Simulation summary

beta-LiAl in Fd-3m, -1.5% uniaxial strain along [111]
functional: DFT-r2SCAN
remark: doubtful
Drude plasma frequency for light polarized in the basal plane: 2.718 eV